Calculated properties

the reaction ring-C5* → CCCCC* on Mo(321), ring-C5: a ring of bare carbon atoms; rev-vdW-DF2 (remark: not checked against measurements); reaction energy (each species adsorbed separately): -1.94 eV
gaseous SbClBr2, name: dibromochloroantimony; binary-encounter-Bethe (BEB) theory on Hartree-Fock orbitals with an ωB97M-V threshold (remark: not checked against measurements); total electron-impact ionization cross section at 100 eV: 13.7 Å²; total electron-impact ionization cross section at 200 eV: 10.3 Å²; total electron-impact ionization cross section at 500 eV: 5.73 Å²; total electron-impact ionization cross section at 1000 eV: 3.40 Å²